Calculated properties

When CoNiSi (Pnma) is calculated with GGA-PBEsol, the atomic volume is 10.4 A^3/atom.
When the (100) surface of beta-Sn (I41/amd) (11.9 Å film) is calculated with revPBE, the D(E) averaged from about 0.2 eV below to about 0.2 eV above E$_F$ is 0.549 states/eV per atom.
We ran GGA-PBEsol on indium-site cadmium (site 2 of 4) in In$_4$Ga$_2$P$_3$Sb$_3$ (Pmm2) (x_Cd = 25%) and found that its theoretical E$_{LUMO}$ − E$_{HOMO}$ is 0.000 eV.
We ran rSCAN on CsSnI$_2$Br perovskite (P4/mmm) and found that its atomic volume is 45.8 A^3/atom.